Formula & Symmetry & Functional & Result \\
\hline
(021) ScAl$_{7}$N$_{8}$ surface & Cm, No. 8 & DFT (r2SCAN) & surface energy 2.13 J/m^2 \\
(10-14) MgB$_{2}$N$_{2}$ surface & R-3m, No. 166 & r²SCAN+rVV10 & surface energy 0.72 J/m^2 \\
Li$_{2}$InBi & Fm-3m, No. 225 & r²SCAN+rVV10 & shear modulus μ 26 GPa; elastic modulus (E) 62 GPa \\
Po5Te4I & R-3m & r²SCAN+rVV10 & E$_{form}$ 0.00 eV per atom \\